Computed values

Ga2InN4Y [I-4, tetragonal] by HSE -> computed largest Eg near the Fermi energy 2.433 eV, computed HOMO-LUMO energy gap ΔEHL 2.433 eV
Hg2Sr3 [P4/mbm, tetragonal], (100) surface plane, slab thickness = 13.7 Å by r²SCAN+SOC (remark: doubtful) -> density of states within about 0.2 eV of the Fermi energy 0.753 states/eV per atom